DFT results

* non-crystalline In–Ga–Zn oxide with [In]:[Ga]:[Zn] = 3:1:2, In atom (bonded to 5 O; to 6 O without the defect; 2.29 Å from the defect) at an O vacancy holding one H (charge +1; as H on metal; the missing O was bonded to 3 In; nearest metals In at 2.0 Å, In at 2.3 Å, In at 2.5 Å, Zn at 3.6 Å and In at 3.7 Å): r2SCAN (remark: such values missed their lab check, which had only other elements; a learned potential made the glass) quadrupole coupling constant C_Q of ¹¹⁵In 232 MHz, asymmetry parameter of the nuclear quadrupole interaction 0.43
* non-crystalline In–Ga–Zn oxide with [In]:[Ga]:[Zn] = 5:1:3, In atom (bonded to 6 O; to 5 O without the defect; 3.60 Å from the defect) at an O vacancy (charge 0; the missing O was bonded to 3 In and 1 Ga; nearest metals In at 2.0 Å, In at 2.1 Å, In at 2.3 Å, Ga at 2.6 Å and In at 3.5 Å): LAK on r2SCAN geometries (remark: such values missed their lab check, which had only other elements; a learned potential made the glass; it may ionize in a larger cell) quadrupole coupling constant C_Q of ¹¹⁵In -315 MHz
* melt-quenched amorphous InGaZnO4 (quench rate 3 K/ps), In atom (bonded to 5 O; to 6 O without the defect; 2.17 Å from the defect) at an O vacancy (charge +2; the missing O was bonded to 2 In and 1 Zn; nearest metals In at 2.2 Å, Zn at 2.5 Å, Ga at 2.9 Å, In at 3.4 Å and Zn at 3.5 Å): HSE06 on r2SCAN geometries (remark: such values missed their lab check, which had only other elements; a learned potential made the glass) quadrupole coupling constant C_Q of ¹¹⁵In -278 MHz
* amorphous In-Ga-Zn oxide (In:Ga:Zn = 1:1:2), In atom (bonded to 6 O; 3.53 Å from the defect) at interstitial H (charge -1; as a hydroxyl; nearest metals Ga at 2.3 Å, Zn at 2.4 Å, Zn at 2.5 Å, Ga at 2.6 Å and In at 2.8 Å): r2SCAN (remark: such values missed their lab check, which had only other elements; a learned potential made the glass; metals trap two of the electrons, and in HSE06 such forms are almost never as stable as charge +1; includes a lasting rearrangement of the glass) quadrupole coupling constant C_Q of ¹¹⁵In 206 MHz, asymmetry parameter of the nuclear quadrupole interaction 0.35
* amorphous In-Zn-O with In:Zn = 5:1, In atom (bonded to 6 O at 2.06 to 2.58 Å), defect-free, quenched sample 1: HSE06 on r2SCAN geometries (remark: such values missed their lab check, which had only other elements; a learned potential made the glass) quadrupole coupling constant C_Q of ¹¹⁵In -324 MHz
* amorphous In-Ga-O with In:Ga = 3:1, In atom (bonded to 5 O and 1 H; to 6 O without the defect; 1.74 Å from the defect) at interstitial H (charge -1; as H on metal; nearest metals Ga at 1.7 Å, In at 1.7 Å, Ga at 2.6 Å, In at 2.9 Å and In at 3.4 Å): HSE06 on r2SCAN geometries (remark: such values missed their lab check, which had only other elements; a learned potential made the glass; usually not the lowest form at this charge; includes a lasting rearrangement of the glass) quadrupole coupling constant C_Q of ¹¹⁵In -253 MHz
* non-crystalline In–Ga–Zn oxide with [In]:[Ga]:[Zn] = 3:2:1, In atom (bonded to 5 O at 2.07 to 2.22 Å), defect-free, quenched sample 2: r2SCAN (remark: such values missed their lab check, which had only other elements; a learned potential made the glass) quadrupole coupling constant C_Q of ¹¹⁵In 247 MHz, asymmetry parameter of the nuclear quadrupole interaction 0.20
* amorphous In-Ga-Zn oxide (In:Ga:Zn = 2:1:2), In atom (bonded to 6 O; 3.58 Å from the defect) at an O vacancy (charge 0; the missing O was bonded to 1 In, 1 Ga and 1 Zn; nearest metals Ga at 1.5 Å, Zn at 1.6 Å, In at 2.2 Å, Zn at 3.3 Å and Zn at 3.4 Å): HSE06 on r2SCAN geometries (remark: such values missed their lab check, which had only other elements; a learned potential made the glass) quadrupole coupling constant C_Q of ¹¹⁵In -203 MHz
* non-crystalline In–Ga–Zn oxide with [In]:[Ga]:[Zn] = 2:1:1, In atom (with a share of the trapped electrons; neighbours O at 2.12, 2.19, 2.26 and 2.32 Å; nearest metal Ga at 2.67 Å; 1.79 Å from the defect) at an O vacancy (charge 0; the missing O was bonded to 3 In and 1 Ga; nearest metals In at 1.8 Å, Ga at 1.9 Å, In at 2.6 Å, In at 3.4 Å and In at 3.6 Å): HSE06 on r2SCAN geometries (remark: such values missed their lab check, which had only other elements; a learned potential made the glass) quadrupole coupling constant C_Q of ¹¹⁵In 334 MHz, asymmetry parameter of the nuclear quadrupole interaction 0.71
* amorphous In-Zn-O with In:Zn = 2:1, In atom (bonded to 5 O; 3.90 Å from the defect) at interstitial H (charge -1; as H on metal; nearest metals Zn at 1.7 Å, In at 2.0 Å, Zn at 2.7 Å, In at 2.8 Å and In at 3.2 Å): r2SCAN (remark: such values missed their lab check, which had only other elements; a learned potential made the glass; usually not the lowest form at this charge) quadrupole coupling constant C_Q of ¹¹⁵In -202 MHz, asymmetry parameter of the nuclear quadrupole interaction 0.47
* amorphous In2O3, In atom (bonded to 6 O; 3.67 Å from the defect) at interstitial H (charge -1; as H on metal; nearest metals In at 1.9 Å, In at 2.0 Å, In at 2.8 Å, In at 2.8 Å and In at 3.3 Å): HSE06 on r2SCAN geometries (remark: such values missed their lab check, which had only other elements; a learned potential made the glass; usually not the lowest form at this charge) quadrupole coupling constant C_Q of ¹¹⁵In -106 MHz
* non-crystalline In–Ga–Zn oxide with [In]:[Ga]:[Zn] = 5:1:6, In atom (bonded to 5 O; 3.97 Å from the defect) at an O vacancy holding one H (charge -1; as H on metal; the missing O was bonded to 1 In, 1 Ga and 2 Zn; nearest metals Zn at 1.9 Å, Ga at 1.9 Å, In at 2.2 Å, Zn at 2.3 Å and Zn at 3.4 Å): HSE06 on r2SCAN geometries (remark: such values missed their lab check, which had only other elements; a learned potential made the glass; it may ionize in a larger cell; metals trap two of the electrons, and in HSE06 such forms are almost never as stable as charge +1; the sign means little, as η is near 1) quadrupole coupling constant C_Q of ¹¹⁵In 149 MHz
* non-crystalline In–Ga–Zn oxide with [In]:[Ga]:[Zn] = 10:1:1, In atom (bonded to 5 O at 2.08 to 2.29 Å), defect-free, quenched sample 2: HSE06 on r2SCAN geometries (remark: such values missed their lab check, which had only other elements; a learned potential made the glass) quadrupole coupling constant C_Q of ¹¹⁵In 132 MHz
* amorphous In-Zn-O with In:Zn = 1:1, In atom (bonded to 6 O; 3.61 Å from the defect) at an O vacancy (charge +2; the missing O was bonded to 1 In and 3 Zn; nearest metals Zn at 2.0 Å, Zn at 2.2 Å, Zn at 2.5 Å, In at 2.6 Å and Zn at 3.4 Å): LAK on r2SCAN geometries (remark: such values missed their lab check, which had only other elements; a learned potential made the glass) quadrupole coupling constant C_Q of ¹¹⁵In 216 MHz
* amorphous In-Ga-Zn oxide (In:Ga:Zn = 4:2:3), In atom (bonded to 5 O; 3.83 Å from the defect) at an O vacancy holding one H (charge +1; as H on metal; the missing O was bonded to 1 In, 1 Ga and 1 Zn; nearest metals Ga at 1.8 Å, In at 2.1 Å, Zn at 2.4 Å, In at 3.2 Å and Zn at 3.3 Å): LAK on r2SCAN geometries (remark: such values missed their lab check, which had only other elements; a learned potential made the glass) quadrupole coupling constant C_Q of ¹¹⁵In 210 MHz
* amorphous In-Ga-O with In:Ga = 1:1, In atom (bonded to 6 O; 3.39 Å from the defect) at interstitial H (charge -1; as a hydroxyl; nearest metals Ga at 2.4 Å, In at 2.6 Å, Ga at 2.9 Å, Ga at 3.0 Å and Ga at 3.1 Å): r2SCAN (remark: such values missed their lab check, which had only other elements; a learned potential made the glass; metals trap two of the electrons, and in HSE06 such forms are almost never as stable as charge +1; includes a lasting rearrangement of the glass) quadrupole coupling constant C_Q of ¹¹⁵In -186 MHz, asymmetry parameter of the nuclear quadrupole interaction 0.47
* amorphous In-Ga-Zn oxide (In:Ga:Zn = 2:1:3), In atom (bonded to 6 O at 2.09 to 2.39 Å), defect-free, quenched sample 1: r2SCAN (remark: such values missed their lab check, which had only other elements; a learned potential made the glass) quadrupole coupling constant C_Q of ¹¹⁵In 111 MHz, asymmetry parameter of the nuclear quadrupole interaction 0.88
* amorphous In-Zn-O with In:Zn = 1:3, In atom (bonded to 4 O; to 5 O without the defect; 2.46 Å from the defect) at an O vacancy holding two H (charge +2; as one H on metal and a hydroxyl; the missing O was bonded to 2 In and 2 Zn; nearest metals Zn at 1.8 Å, Zn at 2.3 Å, In at 2.5 Å, In at 2.6 Å and Zn at 2.8 Å): r2SCAN (remark: such values missed their lab check, which had only other elements; a learned potential made the glass) quadrupole coupling constant C_Q of ¹¹⁵In -151 MHz, asymmetry parameter of the nuclear quadrupole interaction 0.21
* amorphous In-Ga-O with In:Ga = 1:5, In atom (bonded to 5 O; 3.94 Å from the defect) at an O vacancy holding one H (charge +1; as H on metal; the missing O was bonded to 3 Ga; nearest metals Ga at 1.8 Å, Ga at 2.2 Å, Ga at 2.3 Å, Ga at 2.8 Å and Ga at 3.4 Å): r2SCAN (remark: such values missed their lab check, which had only other elements; a learned potential made the glass) quadrupole coupling constant C_Q of ¹¹⁵In -306 MHz, asymmetry parameter of the nuclear quadrupole interaction 0.47
* non-crystalline In–Ga–Zn oxide with [In]:[Ga]:[Zn] = 4:1:1, In atom (bonded to 5 O and 1 H; to 6 O without the defect; 2.19 Å from the defect) at an O vacancy holding two H (charge +2; as one H on metal and a hydroxyl; the missing O was bonded to 3 In and 1 Ga; nearest metals In at 2.2 Å, In at 2.2 Å, In at 2.3 Å, Ga at 2.4 Å and In at 3.1 Å): HSE06 on r2SCAN geometries (remark: such values missed their lab check, which had only other elements; a learned potential made the glass; the sign means little, as η is near 1) quadrupole coupling constant C_Q of ¹¹⁵In -141 MHz
* amorphous In-Ga-Zn oxide (In:Ga:Zn = 3:1:1), In atom (bonded to 6 O at 2.05 to 2.62 Å), defect-free, quenched sample 1: HSE06 on r2SCAN geometries (remark: such values missed their lab check, which had only other elements; a learned potential made the glass) quadrupole coupling constant C_Q of ¹¹⁵In 227 MHz